ordered Hf$_{0.5}$Zr$_{0.5}$N (C2/m, monoclinic), R-3m order by r²SCAN -> density of states within about 0.4 eV of the Fermi level 0.295 states/eV per atom, energy relative to the C2 order -6.300 meV/atom
ZrO$_{2}$ (P4$_{2}$/nmc, tetragonal), -2.4% biaxial strain in the (001) plane by GGA-PBE -> computed smallest direct gap 4.332 eV; vs measured: ZrO2 (tetragonal, P42/nmc): smallest direct gap = 5.87 eV (film, nanostructure, 5 nm layers in Al2O3 nanolaminate, Al2O3 absorption subtracted, optical transmission and reflection)
CsRbMnHgF$_{6}$ (P4/nmm, tetragonal) by GGA-PBEsol -> density 5.042 g/cm³, mean distance to the nearest neighbour 2.196 Å, lattice constant a 6.439 Å, lattice constant c 9.339 Å
CdZn$_{2}$O$_{3}$ (P3m1, trigonal) by GGA-PBEsol -> volume 13 Å³/atom
CuAu-ordered Al$_{0.5}$Ga$_{0.5}$As (P$\bar{4}$m2, tetragonal), +3% biaxial strain in the (110) plane, other dimensions held by GGA-PBEsol -> computed smallest direct gap 0.533 eV
SrZrO$_{3}$ (Pm$\bar{3}$m, cubic), on the lattice of SrTiO3 by GGA-PBEsol -> mean distance to the nearest neighbour 2.109 Å, mean distance from the Zr site to its 6 nearest neighbours 1.948 Å
Mg$_{4}$CoPt$_{4}$Sn$_{6}$ (R3m, rhombohedral) by GGA-PBE -> largest spin moment on one atom 0.010 μB
ordered PbZnS$_{0.5}$Se$_{1.5}$ (Pm, monoclinic) by PBE+SOC -> computed band gap 0.3 eV
ordered Mo$_{0.25}$W$_{0.75}$Se$_{2}$, nanosheet by GGA-PBEsol -> electron affinity 3.6 eV
Si2GeSn (P3m1), +1% biaxial strain in the (0001) plane by GGA-PBE -> lattice constant a 4.156 Å, lattice constant c 6.783 Å, density 4.051 g/cm³, mean distance to the nearest neighbour 2.498 Å, shortest distance from Ge to its first shell of neighbours 2.449 Å, longest distance from Ge to its first shell of neighbours 2.516 Å
InGaAlP3 (Cm), +0.8% biaxial strain in the (100) plane by GFN1-xTB (tight binding) -> energy relative to the unstrained cell 1.212 meV/atom, mean in-plane stress, positive in tension 1.065 GPa
ScGaS3 (P3m1), at 1 GPa by PBE+D3(BJ) (remark: doubtful) -> shortest distance from S to its first shell of neighbours 2.218 Å
FeSb$_{2}$ (Pnnm, orthorhombic) by GGA-PBE -> largest spin moment on one atom 1.064 μB
ordered BeSn$_{0.5}$Si$_{0.5}$N$_{2}$ (Aem2, orthorhombic) by r²SCAN (remark: doubtful: it includes the strain energy of another functional's geometry) -> energy relative to the I-4 order 49.79 meV/atom
Ca$_{2}$LaCP (P4mm, tetragonal), +1.5% biaxial strain in the (001) plane by rev-vdW-DF2 -> density of states within about 0.2 eV of the Fermi level 0.110 states/eV per atom
La$_{3}$In$_{4}$Ge (I4/mcm, tetragonal), +1.5% biaxial strain in the (110) plane by CHGNet 0.3.0 (machine-learned potential) -> energy relative to the unstrained cell 1.665 meV/atom, mean in-plane stress, positive in tension 0.615 GPa
WAs$_{2}$ (C2/m, monoclinic) by GGA-PBE -> density of states within about 0.2 eV of the Fermi level 0.395 states/eV per atom
AgNaCl$_{2}$ (R$\bar{3}$m, rhombohedral) by PET-MAD-S 1.6 (machine-learned potential) -> shear modulus (Hill average) 11.46 GPa, Young's modulus (Hill average) 31.08 GPa, elastic constant C11 50.85 GPa, elastic constant C12 27.22 GPa, elastic constant C13 29.93 GPa, elastic constant C33 48.96 GPa
ScYAl$_{2}$O$_{6}$ (R32, rhombohedral) by GGA-PBE -> density 4.691 g/cm³, mean distance to the nearest neighbour 1.949 Å, lattice constant a 5.237 Å, lattice constant c 12.69 Å, mean distance from the Sc site to its 3 nearest neighbours 2.084 Å
GeSnS4 (I-4) by r²SCAN -> computed band gap 2.6 eV
PbMn$_{2}$GeO$_{6}$ (P4mm, tetragonal) by LAK -> net magnetic moment 0.6 μB/atom
CoCu$_{2}$ (I4/mmm, tetragonal), +2% biaxial strain in the (110) plane by vdW-DF-cx -> density of states within about 0.2 eV of the Fermi level 0.821 states/eV per atom, mean Fermi velocity 3.512 10⁵ m/s, spin polarisation near the Fermi level -61.01 %, largest spin moment on one atom 1.548 μB, energy relative to the unstrained cell 3.357 meV/atom, mean in-plane stress, positive in tension 2.324 GPa
ordered Mg$_{0.25}$Cd$_{0.25}$Zn$_{0.5}$O (Pmm2, orthorhombic) by MACE-MPA-0 (machine-learned potential) -> volume 13 Å³/atom
WSeTe (P$\bar{6}$m2, hexagonal) by PBE+D3(BJ) -> formation energy -0.3 eV/atom
TiSiO$_{4}$ (P6$_{3}$mc, hexagonal) by GGA-PBE -> formation energy -2.9 eV/atom
brookite TiO$_{2}$ (Pbca, orthorhombic), -0.5% biaxial strain in the (001) plane by GGA-PBEsol -> hole mass (harmonic mean over directions) 1.435 m_e; vs measured: unstrained TiO2 (anatase, I41/amd): hole mass = 0.8 m_e
ordered AlP$_{0.8}$Sb$_{0.1}$As$_{0.1}$ (Pm, monoclinic), on the lattice of Ga10P8SbAs by HSE03 (remark: doubtful: the step to a band edge, which was taken from another method's bands, may not hold here) -> computed band gap 0.9 eV
HfGeSi (P2, monoclinic), at 8 GPa by GGA-PBE -> volume 16 Å³/atom
CaTiGa4 (P6/mmm) by PET-OMat-S (machine-learned potential) -> bulk modulus 60 GPa
TiNbCo$_{4}$ (F$\bar{4}$3m, cubic), +2.4% biaxial strain in the (111) plane by DFT-LDA -> net magnetic moment 0.0 μB/atom
LiAgTa$_{2}$O$_{6}$ (R3, rhombohedral) by GGA-PBE -> volume 12 Å³/atom
TiMnPb$_{2}$Si$_{2}$ (C2/m, monoclinic) by SCAN (remark: doubtful: it includes the strain energy of another functional's geometry) -> formation energy 0.2 eV/atom